- BaCu2Ga (Pmmn): r2SCAN minimum copper–gallium bond distance d_min 2.49 angstrom, minimum barium–copper bond distance d_min 3.16 angstrom
- Hg2CdBr6 (C2/m): r²SCAN+rVV10 minimum mercury–bromine bond distance d_min 2.53 angstrom, minimum cadmium–bromine bond distance d_min 2.64 angstrom
- PdVS₂ (R3m, no. 160): r2SCAN minimum vanadium–sulfur bond distance d_min 2.33 angstrom, minimum palladium–sulfur bond distance d_min 2.37 angstrom
- ZnSnBr₄ (C2/c, no. 15): r²SCAN+rVV10 minimum zinc–bromine bond distance d_min 2.40 angstrom, minimum tin–bromine bond distance d_min 2.77 angstrom
- Ba₂PdAu₃Sb₄ (P-4m2, no. 115): r²SCAN+rVV10 minimum gold–antimony bond distance d_min 2.71 angstrom, minimum palladium–antimony bond distance d_min 2.77 angstrom, minimum barium–palladium bond distance d_min 3.60 angstrom
- Y₂Ag₃BiSe₆ (C2/m, no. 12): r2SCAN minimum silver–selenium bond distance d_min 2.85 angstrom, minimum yttrium–selenium bond distance d_min 2.88 angstrom, minimum bismuth–selenium bond distance d_min 2.93 angstrom
- CaMnF₆ (R-3, no. 148): r²SCAN+U minimum manganese–fluorine bond distance d_min 1.81 angstrom, minimum calcium–fluorine bond distance d_min 2.26 angstrom
- Zr6PdC4 (Cmcm): r2SCAN minimum zirconium–carbon bond distance d_min 2.26 angstrom, minimum zirconium–palladium bond distance d_min 2.64 angstrom
- Ho₂CrS₄ (Pca2₁, no. 29): r2SCAN minimum chromium–sulfur bond distance d_min 2.43 angstrom, minimum holmium–sulfur bond distance d_min 2.65 angstrom
- Sr₂AgGa₃Al₄ (P-4m2, no. 115): r2SCAN minimum gallium–aluminum bond distance d_min 2.59 angstrom, minimum silver–aluminum bond distance d_min 2.62 angstrom, minimum strontium–gallium bond distance d_min 3.33 angstrom
- Fe₃Co₂Al₃ (R3m, no. 160): r2SCAN minimum iron–cobalt bond distance d_min 2.43 angstrom, minimum cobalt–aluminum bond distance d_min 2.44 angstrom, minimum iron–aluminum bond distance d_min 2.44 angstrom, smallest iron–iron separation d_min 2.44 angstrom
- Ca2EuSbO6 (Pc): r2SCAN minimum antimony–oxygen bond distance d_min 1.98 angstrom, minimum calcium–oxygen bond distance d_min 2.25 angstrom, minimum europium–oxygen bond distance d_min 2.31 angstrom
- Sc4NiC2Bi (P-6m2): r2SCAN minimum scandium–carbon bond distance d_min 2.26 angstrom, minimum scandium–nickel bond distance d_min 2.68 angstrom, minimum scandium–bismuth bond distance d_min 3.21 angstrom
- ErYCBr₂ (P3m1, no. 156): r²SCAN+rVV10 minimum erbium–carbon bond distance d_min 2.51 angstrom, minimum yttrium–carbon bond distance d_min 2.53 angstrom, minimum erbium–bromine bond distance d_min 2.86 angstrom, minimum yttrium–bromine bond distance d_min 2.89 angstrom
- MnCu₈Ga₂ (C2/m, no. 12): r2SCAN minimum copper–gallium bond distance d_min 2.48 angstrom, smallest copper–copper separation d_min 2.55 angstrom, minimum manganese–copper bond distance d_min 2.55 angstrom
- FeRh5Ga2 (I4/mmm): r2SCAN minimum rhodium–gallium bond distance d_min 2.56 angstrom, minimum iron–rhodium bond distance d_min 2.68 angstrom, smallest rhodium–rhodium separation d_min 2.68 angstrom
- Ba₆Sb₃O₂ (I4/mmm, no. 139): r²SCAN+rVV10 minimum barium–oxygen bond distance d_min 2.52 angstrom, minimum barium–antimony bond distance d_min 3.55 angstrom
- Sc₃Pd₄In (P4/mmm, no. 123): r2SCAN minimum scandium–palladium bond distance d_min 2.81 angstrom, minimum palladium–indium bond distance d_min 2.87 angstrom
- KAg(NO₃)₄ (P2₁/c, no. 14): r2SCAN minimum nitrogen–oxygen bond distance d_min 1.21 angstrom, minimum silver–oxygen bond distance d_min 2.03 angstrom, minimum potassium–oxygen bond distance d_min 2.78 angstrom
- 6H-perovskite Ba₃InIr₂O₉: r2SCAN minimum iridium–oxygen bond distance d_min 1.97 angstrom, minimum indium–oxygen bond distance d_min 2.13 angstrom, minimum barium–oxygen bond distance d_min 2.91 angstrom
- RbLiCdTe₂ (I-4m2, no. 119): r²SCAN+rVV10 minimum cadmium–tellurium bond distance d_min 2.85 angstrom, minimum lithium–tellurium bond distance d_min 2.85 angstrom, minimum rubidium–tellurium bond distance d_min 3.85 angstrom
- La₂Ni₄CuSn₃ (P-4m2, no. 115): r2SCAN minimum nickel–copper bond distance d_min 2.51 angstrom, minimum nickel–tin bond distance d_min 2.51 angstrom, minimum lanthanum–copper bond distance d_min 3.31 angstrom
- Sr₂₁Co₁₄O₄₃ (P-1, no. 2): r²SCAN+U minimum cobalt–oxygen bond distance d_min 1.81 angstrom, minimum strontium–oxygen bond distance d_min 2.42 angstrom
- Sc₃MgPt₄ (P4/mmm, no. 123): r2SCAN minimum scandium–platinum bond distance d_min 2.81 angstrom, minimum magnesium–platinum bond distance d_min 2.82 angstrom